Relaxed structures from a DFT study of Ta substituting for Ti at the (131) twin boundary in C54 TiSi2

They can include metastable forms and reference structures, such as a clean host or a free molecule. Learned potentials proposed many of the starting structures, and made any amorphous part.

A periodic cell (Si96TaTi47), relaxed in r2SCAN with the first 24 atoms held:
144
Lattice="6.2638 7.4844 0 -3.5063 7.4844 0 0 0 27.4326" pbc="T T T"
Ti 1.402 2.964 0.413
Si 0.336 5.353 0.404
Si -0.906 8.06 0.448
Si 3.979 8.061 0.448
Ti 2.78 10.448 0.413
Si 1.715 12.837 0.404
Si 0.205 0.773 0.925
Si 1.583 8.257 0.925
Ti -2.142 5.871 0.962
Ti 2.743 5.87 0.962
Si -1.057 3.393 1.124
Si 0.322 10.877 1.124
Si 1.327 4.375 25.55
Ti 0.109 6.912 25.626
Ti 4.994 6.912 25.626
Si 2.706 11.86 25.55
Si -0.995 9.371 25.68
Si 3.89 9.371 25.68
Si -2.344 6.435 25.895
Si 2.541 6.435 25.895
Si 0.037 1.687 26.008
Si 1.417 9.171 26.008
Ti -1.098 4.062 26.09
Ti 0.281 11.545 26.09
Ti 0.246 6.972 2.623
Ti 5.131 6.972 2.623
Si 1.447 4.5 2.73
Si -0.928 9.43 2.665
Si 3.957 9.43 2.665
Si 2.826 11.984 2.73
Ti 0.144 2.374 3.232
Si -1.003 4.83 3.228
Si 3.883 4.83 3.227
Ti 1.523 9.858 3.232
Si -2.202 7.366 3.293
Si 2.683 7.366 3.293
Ti 2.595 3.516 4.986
Si 1.417 5.991 4.963
Si 0.263 8.519 5.008
Si 5.149 8.519 5.009
Ti 3.974 11 4.987
Si 2.796 13.476 4.964
Ti -1.027 6.382 5.535
Ti 3.858 6.381 5.532
Si -2.184 8.854 5.504
Si 2.702 8.853 5.501
Si 0.153 3.9 5.567
Si 1.532 11.385 5.564
Si -1.124 2.499 7.21
Si 0.253 9.983 7.208
Si -2.291 5.039 7.294
Si 2.593 5.038 7.292
Ti -3.453 7.512 7.263
Ti 1.431 7.512 7.26
Ti 1.315 2.898 7.83
Si 0.147 5.383 7.798
Ti 2.694 10.382 7.824
Si 1.524 12.866 7.793
Si -1.013 7.906 7.862
Si 3.871 7.904 7.856
Ti -1.125 4.03 9.524
Si -2.283 6.511 9.523
Si 2.597 6.509 9.517
Si 1.404 9.022 9.542
Ti 0.25 11.513 9.522
Si 0.028 1.545 9.555
Si 3.841 9.386 10.046
Si 1.318 4.416 10.121
Ti 5.035 6.89 10.139
Si -1.046 9.382 10.06
Si 2.698 11.901 10.11
Ti 0.152 6.889 10.155
Si 0.052 3.107 11.833
Si 1.429 10.576 11.803
Si 3.743 5.607 11.934
Ti -2.242 8.06 11.914
Ti 2.646 8.065 11.885
Si -1.13 5.598 11.967
Si 0.211 8.529 12.197
Si 5.095 8.535 12.173
Si 2.72 13.292 12.25
Si 1.342 5.808 12.298
Ti 2.481 3.429 12.376
Ti 3.849 10.913 12.371
Si 1.046 2.131 14.121
Ti -0.02 4.523 14.126
Si 2.423 9.568 14.116
Ta 1.36 12.01 14.118
Si -1.219 6.909 14.166
Si 3.64 6.932 14.159
Si 2.558 14.246 14.608
Si 1.173 6.706 14.664
Ti 0.014 9.098 14.697
Ti 4.901 9.104 14.68
Si 2.418 4.079 14.858
Si 3.832 11.542 14.852
Ti -2.372 7.994 16.346
Si -1.201 5.538 16.382
Si 3.681 5.544 16.401
Ti 2.51 7.995 16.355
Si -0.064 2.979 16.457
Si 1.316 10.456 16.467
Ti 1.234 5.11 16.958
Si 0.073 7.598 17.021
Si 4.961 7.603 17.011
Si -1.127 10.137 16.952
Si 3.766 10.137 16.952
Ti 2.614 12.593 16.95
Si -0.038 1.494 18.687
Ti -1.214 3.968 18.709
Si -2.391 6.449 18.73
Si 2.492 6.45 18.738
Si 1.34 8.976 18.694
Ti 0.166 11.454 18.705
Si 0.055 6.115 19.228
Si 4.943 6.116 19.226
Si 1.228 3.585 19.291
Ti -1.101 8.588 19.257
Ti 3.786 8.588 19.255
Si 2.607 11.069 19.292
Si 2.505 4.988 20.933
Si 3.884 12.474 20.931
Ti 1.326 7.459 20.985
Ti 6.211 7.459 20.983
Si 0.163 9.934 21.015
Si 5.048 9.932 21.016
Si 1.232 2.103 21.519
Si 2.61 9.588 21.518
Ti 0.064 4.59 21.55
Si -1.114 7.067 21.586
Si 3.771 7.067 21.585
Ti 1.444 12.075 21.55
Ti 2.503 3.458 23.245
Si 0.158 8.461 23.249
Si 5.042 8.462 23.248
Ti 3.882 10.943 23.244
Si 1.352 5.945 23.278
Si 2.731 13.431 23.277
Si 0.057 3.072 23.838
Si -1.08 5.587 23.774
Si 3.805 5.587 23.774
Si 1.437 10.556 23.838
Ti -2.279 8.085 23.868
Ti 2.606 8.085 23.868

A periodic cell (Si96TaTi47), relaxed in r2SCAN with the first 24 atoms held:
144
Lattice="6.2638 7.4844 0 -3.5063 7.4844 0 0 0 27.4326" pbc="T T T"
Ti 1.402 2.964 0.413
Si 0.336 5.353 0.404
Si -0.906 8.06 0.448
Si 3.979 8.061 0.448
Ti 2.78 10.448 0.413
Si 1.715 12.837 0.404
Si 0.205 0.773 0.925
Si 1.583 8.257 0.925
Ti -2.142 5.871 0.962
Ti 2.743 5.87 0.962
Si -1.057 3.393 1.124
Si 0.322 10.877 1.124
Si 1.327 4.375 25.55
Ti 0.109 6.912 25.626
Ti 4.994 6.912 25.626
Si 2.706 11.86 25.55
Si -0.995 9.371 25.68
Si 3.89 9.371 25.68
Si -2.344 6.435 25.895
Si 2.541 6.435 25.895
Si 0.037 1.687 26.008
Si 1.417 9.171 26.008
Ti -1.098 4.062 26.09
Ti 0.281 11.545 26.09
Ti 0.246 6.971 2.623
Ti 5.131 6.972 2.622
Si 1.447 4.499 2.73
Si -0.928 9.429 2.666
Si 3.957 9.429 2.665
Si 2.826 11.983 2.73
Ti 0.144 2.373 3.232
Si -1.003 4.829 3.228
Si 3.882 4.829 3.228
Ti 1.523 9.857 3.232
Si -2.202 7.365 3.293
Si 2.683 7.365 3.293
Ti 2.595 3.515 4.987
Si 1.417 5.99 4.964
Si 0.263 8.518 5.008
Si 5.148 8.518 5.009
Ti 3.973 10.999 4.987
Si 2.796 13.475 4.964
Ti -1.027 6.38 5.534
Ti 3.858 6.38 5.534
Si -2.183 8.852 5.503
Si 2.702 8.852 5.503
Si 0.153 3.899 5.566
Si 1.531 11.383 5.566
Si -1.124 2.496 7.209
Si 0.254 9.98 7.208
Si -2.291 5.037 7.294
Si 2.594 5.037 7.293
Ti -3.453 7.51 7.263
Ti 1.431 7.51 7.262
Ti 1.315 2.895 7.827
Si 0.147 5.381 7.796
Ti 2.694 10.38 7.826
Si 1.526 12.865 7.795
Si -1.013 7.902 7.861
Si 3.871 7.902 7.86
Ti -1.125 4.028 9.523
Si -2.284 6.508 9.526
Si 2.6 6.508 9.525
Ti 0.253 11.511 9.521
Si 0.027 1.541 9.552
Si 1.405 9.025 9.551
Si 1.321 4.414 10.114
Ti 0.152 6.887 10.15
Ti 5.037 6.887 10.147
Si -1.046 9.381 10.051
Si 3.84 9.383 10.05
Si 2.699 11.899 10.114
Si 0.051 3.109 11.828
Si 1.43 10.595 11.821
Ti -2.235 8.059 11.906
Ti 2.65 8.059 11.898
Si -1.132 5.596 11.961
Si 3.755 5.597 11.956
Si 0.218 8.54 12.178
Si 5.101 8.537 12.173
Si 1.343 5.798 12.289
Si 2.721 13.285 12.285
Ti 2.476 3.424 12.366
Ti 3.854 10.909 12.368
Si 1.037 2.123 14.112
Ti -0.023 4.52 14.127
Si 2.415 9.607 14.11
Ti 1.358 12.006 14.12
Si -1.227 6.911 14.158
Si 3.658 6.914 14.153
Si 1.173 6.722 14.629
Si 2.547 14.2 14.636
Ti 0.012 9.094 14.682
Ti 4.893 9.1 14.673
Si 2.447 4.068 14.825
Si 3.81 11.564 14.835
Si 3.706 5.55 16.342
Ti -2.38 7.996 16.338
Ti 2.505 7.991 16.341
Si -1.231 5.562 16.353
Si 1.309 10.468 16.444
Si -0.08 2.942 16.459
Ta 1.23 5.108 16.95
Si -1.118 10.124 16.941
Si 3.753 10.141 16.945
Si 0.064 7.614 17.018
Si 4.953 7.602 17.015
Ti 2.611 12.592 16.953
Si -0.041 1.494 18.684
Ti -1.213 3.97 18.699
Si -2.394 6.453 18.726
Si 1.338 8.98 18.687
Ti 0.156 11.455 18.7
Si 2.496 6.452 18.768
Si 0.042 6.124 19.242
Si 4.942 6.112 19.222
Si 1.224 3.576 19.304
Ti -1.103 8.591 19.258
Ti 3.782 8.59 19.256
Si 2.603 11.068 19.289
Si 2.504 4.989 20.935
Si 3.881 12.473 20.928
Ti 1.325 7.459 20.985
Ti 6.209 7.458 20.979
Si 0.162 9.934 21.015
Si 5.044 9.932 21.014
Si 1.23 2.098 21.526
Ti 0.061 4.588 21.549
Si 2.609 9.59 21.515
Ti 1.443 12.074 21.55
Si -1.117 7.068 21.591
Si 3.77 7.068 21.588
Ti 2.502 3.459 23.244
Si 0.157 8.463 23.249
Si 5.042 8.463 23.248
Ti 3.881 10.943 23.243
Si 1.351 5.946 23.277
Si 2.729 13.431 23.277
Si 0.056 3.073 23.838
Si -1.082 5.587 23.775
Si 3.804 5.587 23.774
Si 1.436 10.557 23.838
Ti -2.28 8.085 23.868
Ti 2.605 8.085 23.867

A periodic cell (Si96TaTi47), relaxed in r2SCAN with the first 24 atoms held:
144
Lattice="6.2638 7.4844 0 -3.5063 7.4844 0 0 0 27.4326" pbc="T T T"
Ti 1.402 2.964 0.413
Si 0.336 5.353 0.404
Si -0.906 8.06 0.448
Si 3.979 8.061 0.448
Ti 2.78 10.448 0.413
Si 1.715 12.837 0.404
Si 0.205 0.773 0.925
Si 1.583 8.257 0.925
Ti -2.142 5.871 0.962
Ti 2.743 5.87 0.962
Si -1.057 3.393 1.124
Si 0.322 10.877 1.124
Si 1.327 4.375 25.55
Ti 0.109 6.912 25.626
Ti 4.994 6.912 25.626
Si 2.706 11.86 25.55
Si -0.995 9.371 25.68
Si 3.89 9.371 25.68
Si -2.344 6.435 25.895
Si 2.541 6.435 25.895
Si 0.037 1.687 26.008
Si 1.417 9.171 26.008
Ti -1.098 4.062 26.09
Ti 0.281 11.545 26.09
Ti 0.247 6.971 2.622
Ti 5.132 6.971 2.622
Si 1.448 4.499 2.73
Si -0.927 9.429 2.665
Si 3.958 9.429 2.665
Si 2.826 11.984 2.73
Ti 0.145 2.373 3.231
Si -1.002 4.829 3.228
Si 3.883 4.829 3.228
Ti 1.524 9.857 3.231
Si -2.201 7.365 3.293
Si 2.684 7.365 3.293
Ti 2.596 3.515 4.986
Si 1.419 5.99 4.963
Si 0.265 8.517 5.008
Si 5.15 8.517 5.007
Ti 3.975 10.999 4.986
Si 2.797 13.474 4.962
Ti -1.026 6.38 5.532
Ti 3.859 6.38 5.533
Si -2.181 8.852 5.502
Si 2.704 8.852 5.502
Si 0.154 3.899 5.565
Si 1.533 11.383 5.565
Si -1.122 2.496 7.208
Si 0.257 9.98 7.208
Si -2.288 5.037 7.292
Si 2.597 5.037 7.293
Ti -3.451 7.51 7.26
Ti 1.434 7.51 7.261
Ti 1.318 2.896 7.824
Si 0.15 5.381 7.794
Ti 2.697 10.379 7.825
Si 1.528 12.865 7.794
Si -1.011 7.902 7.859
Si 3.874 7.901 7.86
Si 0.03 1.54 9.549
Ti -1.123 4.027 9.518
Si -2.282 6.507 9.521
Si 2.603 6.509 9.525
Ti 0.255 11.511 9.519
Si 1.409 9.026 9.552
Si 1.323 4.415 10.113
Ti 0.154 6.888 10.149
Si -1.042 9.384 10.051
Si 3.843 9.383 10.053
Si 2.701 11.896 10.11
Ti 5.04 6.888 10.151
Si 0.052 3.11 11.809
Si 1.43 10.596 11.819
Si -1.13 5.586 11.943
Ti -2.232 8.052 11.894
Ti 2.653 8.058 11.899
Si 3.753 5.598 11.959
Si 0.22 8.54 12.185
Si 5.108 8.539 12.19
Si 1.342 5.801 12.289
Si 2.724 13.278 12.277
Ti 2.475 3.422 12.373
Ti 3.856 10.904 12.369
Si 1.025 2.124 14.098
Ti -0.027 4.517 14.12
Si -1.215 6.904 14.145
Si 2.411 9.61 14.111
Ti 1.353 12.005 14.122
Si 3.65 6.912 14.161
Si 1.168 6.707 14.649
Si 2.534 14.196 14.604
Ti 0.005 9.099 14.691
Ti 4.89 9.099 14.693
Si 2.429 4.091 14.834
Si 3.807 11.573 14.832
Ta -2.377 7.996 16.35
Ti 2.508 8.002 16.338
Si -1.196 5.526 16.373
Si 3.684 5.538 16.373
Si 1.311 10.47 16.45
Si -0.077 2.996 16.45
Si 3.755 10.143 16.95
Si -1.119 10.175 16.942
Ti 2.614 12.603 16.95
Ti 1.235 5.113 16.951
Si 0.096 7.58 17.037
Si 4.931 7.594 17.044
Si -0.047 1.508 18.698
Ti -1.22 3.973 18.705
Si -2.393 6.443 18.743
Si 2.492 6.449 18.736
Si 1.338 8.986 18.69
Ti 0.162 11.455 18.71
Si 0.056 6.117 19.228
Si 4.938 6.117 19.228
Si 1.224 3.59 19.29
Ti -1.105 8.589 19.252
Ti 3.78 8.59 19.26
Si 2.604 11.071 19.291
Si 2.503 4.99 20.934
Si 3.881 12.471 20.939
Ti 1.326 7.459 20.985
Ti 6.212 7.461 20.981
Si 0.161 9.933 21.017
Si 5.044 9.935 21.02
Si 1.232 2.106 21.519
Ti 0.063 4.591 21.549
Si 2.608 9.589 21.519
Si -1.114 7.069 21.587
Si 3.771 7.069 21.586
Ti 1.441 12.075 21.55
Ti 2.502 3.459 23.245
Si 0.157 8.463 23.248
Si 5.042 8.463 23.249
Ti 3.881 10.943 23.245
Si 1.351 5.946 23.278
Si 2.729 13.431 23.278
Si 0.057 3.073 23.838
Si -1.081 5.588 23.774
Si 3.803 5.588 23.775
Si 1.435 10.557 23.838
Ti -2.28 8.085 23.868
Ti 2.605 8.085 23.868

A periodic cell (Si96TaTi47), relaxed in r2SCAN with the first 24 atoms held:
144
Lattice="6.2638 7.4844 0 -3.5063 7.4844 0 0 0 27.4326" pbc="T T T"
Ti 1.402 2.964 0.413
Si 0.336 5.353 0.404
Si -0.906 8.06 0.448
Si 3.979 8.061 0.448
Ti 2.78 10.448 0.413
Si 1.715 12.837 0.404
Si 0.205 0.773 0.925
Si 1.583 8.257 0.925
Ti -2.142 5.871 0.962
Ti 2.743 5.87 0.962
Si -1.057 3.393 1.124
Si 0.322 10.877 1.124
Si 1.327 4.375 25.55
Ti 0.109 6.912 25.626
Ti 4.994 6.912 25.626
Si 2.706 11.86 25.55
Si -0.995 9.371 25.68
Si 3.89 9.371 25.68
Si -2.344 6.435 25.895
Si 2.541 6.435 25.895
Si 0.037 1.687 26.008
Si 1.417 9.171 26.008
Ti -1.098 4.062 26.09
Ti 0.281 11.545 26.09
Ti 0.25 6.973 2.622
Ti 5.135 6.974 2.622
Si 1.451 4.501 2.73
Si -0.924 9.431 2.665
Si 3.961 9.431 2.665
Si 2.83 11.986 2.73
Ti 0.149 2.376 3.229
Si -0.997 4.832 3.225
Si 3.888 4.832 3.225
Ti 1.528 9.861 3.228
Si -2.197 7.369 3.29
Si 2.687 7.369 3.29
Ti 2.603 3.52 4.984
Si 1.426 5.995 4.96
Si 0.273 8.523 5.005
Si 5.158 8.523 5.006
Ti 3.982 11.005 4.986
Si 2.805 13.481 4.961
Ti -1.018 6.387 5.529
Ti 3.867 6.387 5.528
Si -2.174 8.859 5.499
Si 2.712 8.858 5.497
Si 0.162 3.906 5.562
Si 1.54 11.391 5.56
Si -1.11 2.504 7.205
Si 0.268 9.988 7.203
Si -2.277 5.048 7.291
Si 2.608 5.046 7.288
Ti -3.44 7.519 7.258
Ti 1.445 7.518 7.256
Ti 1.33 2.905 7.82
Si 0.161 5.391 7.79
Ti 2.709 10.39 7.817
Si 1.539 12.876 7.787
Si -0.999 7.909 7.854
Si 3.885 7.909 7.853
Si 0.044 1.552 9.546
Ti -1.11 4.039 9.513
Si -2.267 6.523 9.523
Si 2.617 6.519 9.52
Si 1.424 9.035 9.534
Ti 0.268 11.524 9.509
Si -1.027 9.398 10.046
Si 3.859 9.399 10.046
Si 1.337 4.427 10.107
Si 2.717 11.914 10.103
Ti 0.169 6.902 10.154
Ti 5.052 6.901 10.153
Si 0.065 3.126 11.799
Si 1.448 10.624 11.786
Ti -2.202 8.065 11.892
Ti 2.685 8.06 11.873
Si -1.121 5.599 11.951
Si 3.764 5.598 11.955
Si 0.258 8.578 12.169
Si 5.135 8.554 12.193
Si 1.353 5.811 12.295
Si 2.731 13.294 12.299
Ti 2.489 3.429 12.369
Ti 3.868 10.911 12.367
Si 0.988 2.122 14.085
Ti -0.034 4.51 14.119
Si 2.409 9.599 14.083
Ti 1.344 11.991 14.123
Si -1.263 6.864 14.167
Si 3.638 6.901 14.156
Si 1.16 6.678 14.667
Ta -0.018 9.081 14.709
Ti 4.87 9.081 14.703
Si 2.527 14.182 14.669
Si 2.412 4.078 14.844
Si 3.797 11.55 14.844
Ti 2.492 7.987 16.348
Si -1.216 5.519 16.388
Si 3.67 5.526 16.381
Ti -2.39 7.987 16.353
Si -0.084 2.975 16.452
Si 1.299 10.458 16.489
Ti 1.22 5.104 16.959
Si 0.055 7.58 17.032
Si 4.941 7.59 17.025
Si -1.156 10.14 16.966
Si 3.745 10.128 16.951
Ti 2.6 12.586 16.955
Si -0.052 1.487 18.688
Ti -1.228 3.959 18.708
Si -2.405 6.44 18.736
Si 2.482 6.443 18.734
Si 1.329 8.972 18.692
Ti 0.151 11.446 18.711
Si 0.045 6.101 19.24
Si 4.929 6.109 19.229
Si 1.214 3.577 19.3
Ti -1.115 8.579 19.261
Ti 3.773 8.58 19.264
Si 2.594 11.062 19.298
Si 2.496 4.985 20.934
Si 3.875 12.469 20.934
Ti 1.318 7.455 20.985
Ti 6.202 7.454 20.985
Si 0.154 9.928 21.017
Si 5.039 9.928 21.018
Si 1.223 2.099 21.522
Si 2.603 9.584 21.523
Ti 0.056 4.585 21.554
Si -1.123 7.064 21.589
Si 3.763 7.063 21.588
Ti 1.435 12.07 21.554
Ti 2.499 3.455 23.246
Ti 3.878 10.939 23.247
Si 1.348 5.943 23.278
Si 0.153 8.459 23.25
Si 5.038 8.458 23.251
Si 2.726 13.428 23.279
Si 0.054 3.07 23.839
Si -1.084 5.586 23.776
Si 3.801 5.585 23.776
Si 1.432 10.554 23.839
Ti -2.283 8.083 23.87
Ti 2.602 8.083 23.869

A periodic cell (Si96TaTi47), relaxed in r2SCAN with the first 24 atoms held:
144
Lattice="6.2638 7.4844 0 -3.5063 7.4844 0 0 0 27.4326" pbc="T T T"
Ti 1.402 2.964 0.413
Si 0.336 5.353 0.404
Si -0.906 8.06 0.448
Si 3.979 8.061 0.448
Ti 2.78 10.448 0.413
Si 1.715 12.837 0.404
Si 0.205 0.773 0.925
Si 1.583 8.257 0.925
Ti -2.142 5.871 0.962
Ti 2.743 5.87 0.962
Si -1.057 3.393 1.124
Si 0.322 10.877 1.124
Si 1.327 4.375 25.55
Ti 0.109 6.912 25.626
Ti 4.994 6.912 25.626
Si 2.706 11.86 25.55
Si -0.995 9.371 25.68
Si 3.89 9.371 25.68
Si -2.344 6.435 25.895
Si 2.541 6.435 25.895
Si 0.037 1.687 26.008
Si 1.417 9.171 26.008
Ti -1.098 4.062 26.09
Ti 0.281 11.545 26.09
Ti 0.248 6.973 2.623
Ti 5.133 6.973 2.622
Si 1.449 4.501 2.73
Si -0.926 9.431 2.665
Si 3.958 9.431 2.665
Si 2.827 11.985 2.73
Ti 0.146 2.375 3.23
Si -1 4.831 3.226
Si 3.884 4.831 3.227
Ti 1.525 9.86 3.23
Si -2.2 7.367 3.291
Si 2.685 7.367 3.291
Ti 2.599 3.519 4.986
Si 1.422 5.994 4.962
Si 0.267 8.52 5.007
Si 5.152 8.52 5.006
Ti 3.976 11.002 4.985
Si 2.8 13.477 4.961
Ti -1.023 6.384 5.53
Ti 3.862 6.384 5.532
Si -2.179 8.856 5.498
Si 2.706 8.856 5.501
Si 0.156 3.903 5.562
Si 1.535 11.387 5.565
Si -1.118 2.501 7.205
Si 0.262 9.986 7.209
Si -2.286 5.042 7.289
Si 2.602 5.044 7.292
Ti -3.448 7.515 7.258
Ti 1.438 7.516 7.261
Ti 1.324 2.902 7.82
Si 0.151 5.387 7.786
Si -1.009 7.901 7.846
Ti 2.702 10.385 7.821
Si 1.532 12.87 7.793
Si 3.878 7.907 7.856
Si 0.035 1.55 9.545
Ti -1.121 4.034 9.511
Si -2.278 6.513 9.52
Si 2.607 6.521 9.526
Si 1.417 9.034 9.549
Ti 0.256 11.519 9.524
Si -1.031 9.381 10.04
Si 3.853 9.388 10.049
Si 1.32 4.434 10.1
Ti 0.154 6.899 10.149
Si 2.705 11.908 10.11
Ti 5.047 6.897 10.15
Si 0.028 3.109 11.775
Si 1.457 10.571 11.798
Ti -2.226 8.056 11.874
Ti 2.66 8.069 11.897
Si -1.129 5.596 11.953
Si 3.763 5.641 11.973
Si 0.228 8.523 12.209
Si 5.116 8.541 12.201
Si 1.335 5.833 12.297
Si 2.725 13.287 12.299
Ta 2.479 3.431 12.376
Ti 3.859 10.911 12.379
Si 1.019 2.087 14.123
Ti -0.021 4.509 14.116
Si 2.406 9.601 14.121
Ti 1.348 11.998 14.12
Si -1.242 6.904 14.159
Si 3.651 6.909 14.172
Si 1.154 6.698 14.671
Ti 0.002 9.082 14.708
Ti 4.882 9.091 14.699
Si 2.541 14.183 14.667
Si 3.809 11.561 14.847
Si 2.432 4.067 14.875
Ti -2.378 7.989 16.349
Ti 2.505 7.992 16.346
Si -1.203 5.53 16.385
Si 3.683 5.535 16.383
Si -0.075 2.977 16.456
Si 1.304 10.465 16.454
Ti 1.23 5.103 16.957
Si 0.068 7.594 17.025
Si 4.954 7.598 17.023
Si -1.132 10.127 16.962
Si 3.753 10.136 16.954
Ti 2.61 12.59 16.956
Si -0.042 1.491 18.691
Ti -1.22 3.965 18.71
Si -2.395 6.445 18.734
Si 2.489 6.447 18.733
Si 1.336 8.976 18.69
Ti 0.158 11.45 18.709
Si 0.052 6.111 19.231
Si 4.938 6.112 19.227
Si 1.222 3.581 19.294
Ti -1.104 8.583 19.262
Ti 3.781 8.585 19.259
Si 2.6 11.067 19.291
Si 2.501 4.987 20.933
Si 3.88 12.47 20.933
Ti 1.323 7.456 20.985
Ti 6.208 7.456 20.985
Si 0.16 9.931 21.017
Si 5.045 9.931 21.017
Si 1.229 2.101 21.521
Si 2.608 9.586 21.52
Ti 0.061 4.587 21.552
Si -1.117 7.064 21.588
Si 3.768 7.065 21.586
Ti 1.44 12.072 21.552
Ti 2.501 3.457 23.246
Si 0.156 8.46 23.249
Si 5.041 8.46 23.249
Ti 3.88 10.941 23.245
Si 1.35 5.945 23.278
Si 2.729 13.429 23.278
Si 0.056 3.071 23.838
Si -1.082 5.586 23.775
Si 3.803 5.586 23.775
Si 1.435 10.555 23.838
Ti -2.281 8.084 23.869
Ti 2.604 8.084 23.868

A periodic cell (Si96TaTi47), relaxed in r2SCAN with the first 24 atoms held:
144
Lattice="6.2638 7.4844 0 -3.5063 7.4844 0 0 0 27.4326" pbc="T T T"
Ti 1.402 2.964 0.413
Si 0.336 5.353 0.404
Si -0.906 8.06 0.448
Si 3.979 8.061 0.448
Ti 2.78 10.448 0.413
Si 1.715 12.837 0.404
Si 0.205 0.773 0.925
Si 1.583 8.257 0.925
Ti -2.142 5.871 0.962
Ti 2.743 5.87 0.962
Si -1.057 3.393 1.124
Si 0.322 10.877 1.124
Si 1.327 4.375 25.55
Ti 0.109 6.912 25.626
Ti 4.994 6.912 25.626
Si 2.706 11.86 25.55
Si -0.995 9.371 25.68
Si 3.89 9.371 25.68
Si -2.344 6.435 25.895
Si 2.541 6.435 25.895
Si 0.037 1.687 26.008
Si 1.417 9.171 26.008
Ti -1.098 4.062 26.09
Ti 0.281 11.545 26.09
Ti 0.25 6.973 2.622
Ti 5.135 6.973 2.622
Si 1.451 4.5 2.73
Si -0.924 9.431 2.665
Si 3.961 9.431 2.665
Si 2.829 11.985 2.73
Ti 0.148 2.375 3.228
Si -0.998 4.831 3.225
Si 3.887 4.832 3.226
Ti 1.527 9.86 3.229
Si -2.197 7.367 3.289
Si 2.687 7.367 3.29
Ti 2.603 3.518 4.985
Si 1.426 5.993 4.961
Si 0.272 8.52 5.004
Si 5.156 8.521 5.005
Ti 3.981 11.002 4.983
Si 2.804 13.479 4.961
Ti -1.018 6.384 5.529
Ti 3.866 6.385 5.531
Si -2.175 8.856 5.497
Si 2.71 8.857 5.499
Si 0.161 3.903 5.56
Si 1.54 11.389 5.562
Si -1.114 2.503 7.201
Si 0.268 9.985 7.202
Si -2.278 5.038 7.282
Si 2.608 5.043 7.291
Ti -3.443 7.515 7.258
Ti 1.445 7.513 7.255
Ti 1.329 2.9 7.815
Si 0.162 5.386 7.79
Si -0.999 7.904 7.846
Ti 2.706 10.387 7.825
Si 1.539 12.872 7.79
Si 3.883 7.907 7.855
Si 0.031 1.559 9.527
Ti -1.112 4.037 9.516
Si -2.271 6.505 9.507
Si 2.616 6.513 9.52
Si 1.425 9.028 9.544
Ti 0.27 11.522 9.513
Si -1.019 9.4 10.01
Si 1.335 4.421 10.109
Si 3.859 9.396 10.054
Si 2.714 11.909 10.113
Ti 0.161 6.897 10.154
Ti 5.058 6.9 10.156
Si 0.057 3.119 11.805
Si 1.44 10.612 11.807
Ti 2.676 8.05 11.878
Ta -2.204 8.062 11.862
Si -1.117 5.575 11.952
Si 3.763 5.596 11.958
Si 0.277 8.558 12.213
Si 5.1 8.555 12.216
Si 1.351 5.802 12.301
Si 2.729 13.277 12.304
Ti 2.482 3.418 12.373
Ti 3.862 10.906 12.38
Si 1.016 2.086 14.115
Ti -0.032 4.506 14.126
Si 2.391 9.596 14.103
Ti 1.348 11.999 14.127
Si -1.263 6.909 14.169
Si 3.647 6.904 14.158
Si 1.143 6.703 14.656
Ti -0.013 9.086 14.709
Ti 4.868 9.091 14.717
Si 2.529 14.175 14.698
Si 2.421 4.066 14.842
Si 3.801 11.557 14.852
Ti 2.497 7.992 16.34
Si -1.215 5.528 16.394
Si 3.673 5.529 16.378
Ti -2.388 7.991 16.365
Si -0.085 2.976 16.464
Si 1.297 10.464 16.455
Ti 1.223 5.105 16.949
Si 0.062 7.595 17.025
Si 4.943 7.591 17.03
Si -1.138 10.136 16.96
Si 3.743 10.135 16.959
Ti 2.6 12.587 16.965
Si -0.049 1.492 18.695
Ti -1.226 3.964 18.713
Si -2.401 6.445 18.74
Si 2.484 6.445 18.73
Si 1.331 8.976 18.69
Ti 0.154 11.449 18.711
Si 0.048 6.111 19.229
Si 4.931 6.112 19.233
Si 1.217 3.583 19.292
Ti -1.109 8.584 19.261
Ti 3.774 8.584 19.264
Si 2.595 11.066 19.296
Si 2.498 4.987 20.933
Si 3.876 12.47 20.936
Ti 1.32 7.455 20.985
Ti 6.204 7.455 20.989
Si 0.157 9.93 21.018
Si 5.042 9.93 21.019
Si 1.226 2.101 21.522
Si 2.604 9.585 21.523
Ti 0.058 4.587 21.553
Si -1.12 7.065 21.588
Si 3.764 7.064 21.589
Ti 1.436 12.071 21.555
Ti 2.5 3.457 23.246
Si 0.154 8.46 23.25
Ti 3.878 10.941 23.248
Si 1.348 5.944 23.278
Si 5.039 8.46 23.251
Si 2.727 13.428 23.279
Si 0.055 3.071 23.839
Si -1.083 5.586 23.776
Si 3.801 5.587 23.776
Si 1.433 10.555 23.84
Ti -2.283 8.084 23.869
Ti 2.602 8.084 23.869
